Calculated properties

Task: estimate the CCSD(T)//ωB97X-D3(BJ) result for the gas-phase reaction HfCl4 + SiH3OH → Hf(OSiH3)Cl3 + HCl (second reactant: a molecular model of a lone silanol, in its smallest model; surface modeled: silica) (remark: not checked against measurements; its basis overbinds saddles with such heavy atoms, so the barrier is probably too low).
Answer: activation enthalpy at 298 K (from separated reactants, singlet path) -9.2 kJ/mol

Task: estimate the r2SCAN+rVV10//rev-vdW-DF2 result for Rh(111) with adsorbed SiF (remark: the same calculation in rev-vdW-DF2 missed its lab check; the slab's lower magnetic state isn't used).
Answer: formation energy (against HF(g), SiH4(g) and H2(g)) -3.36 eV